Calculated properties

## rhombohedral Al$_7$Ti$_6$ in R$\bar{3}$m, Zn$_{Al}$ (6-fold site), sublattice concentration 1/28
HSEsol results
density of states within about 0.4 eV of the Fermi level: 0.402 states/eV per atom